Calculations on CrNiF6 (space group R-3) (-3% biaxial strain in the (0001) plane, other dimensions held) with GAM yield a magnetic moment per atom of 0.00 μ_B/atom.

With HSE06, we obtain for V9O17 (space group P-1) (+0.75% biaxial strain in the (001) plane) a magnetic moment per atom of 0.42 μ_B/atom.

Calculations on orthorhombic RuCo (space group #51) (fixed RuIr cell) with BLYP yield a magnetic moment per atom of 0.72 μ_B/atom.

With MS2, we obtain for TiRuCoCu (space group Pmmm) a magnetic moment per atom of 0.37 μ_B/atom.

Calculations on HfFe6Ge4Si2 (space group P6/mmm) with r²SCAN yield a magnetic moment per atom of 0.00 μ_B/atom.

Calculations on hexagonal MoReS4 (space group #187) with rMS-RPBEl yield a magnetic moment per atom of 0.08 μ_B/atom.

Calculations on trigonal Tl2MnF6 (space group #164) with HSE06 yield a magnetic moment per atom of 0.33 μ_B/atom.

With PBEsol, we obtain for cubic FeF3 (iron trifluoride) (space group #221) (AFM ↑↓↑↓) a magnetic moment per atom of 0.00 μ_B/atom.

With r²SCAN, we obtain for monoclinic Mn5Si2 (space group #12) (remark: doubtful) a magnetic moment per atom of 0.30 μ_B/atom.

Calculations on orthorhombic Ce2Cu2Cd (space group #71) with PBEsol yield a magnetic moment per atom of 0.30 μ_B/atom.

With HISS, we obtain for cubic LaSm3N4 (space group #221) (ε = -3.6% along [110], all other strain components zero) a magnetic moment per atom of 1.88 μ_B/atom.

Calculations on orthorhombic ErLuNi2Ga4 (space group #38) with r²SCAN yield a magnetic moment per atom of 0.38 μ_B/atom.